Calculated properties

At the PET-OMat-S (machine-learned potential) level, silver thioarsenate (Ag3AsS4) in Pmn21 (+2% biaxial strain in (100), no Poisson relaxation) shows an energy relative to the unstrained cell of 6.289 meV/atom and a mean in-plane stress, positive in tension of 2.068 GPa.
At the PBEsol level, In3Ga3NP4As in P1 (+1.5% biaxial strain in (010), no Poisson relaxation) shows an energy relative to the unstrained cell of 5.449 meV/atom and a mean in-plane stress, positive in tension of 2.659 GPa.
At the GFN1-xTB (tight binding) level, InGa2Al2P5 in I-4m2 ((001) in-plane biaxial strain of -4.5%) shows an energy relative to the unstrained cell of 30.75 meV/atom and a mean in-plane stress, positive in tension of -5.096 GPa.
According to PET-MAD-S 1.6 (machine-learned potential), Cd4ZnS5 in I-4m2 ((001) in-plane biaxial strain of -0.8%) has an energy relative to the unstrained cell of 0.516 meV/atom and a mean in-plane stress, positive in tension of -0.432 GPa.